Calculated properties

When LiLuF4 in I41/a is calculated with HSE06, the magnetic moment per atom is 0.00 μB/atom.

We ran r2SCAN on Ti2SnO5 in Pmmn and found that its magnetic moment per atom is 0.00 μB/atom.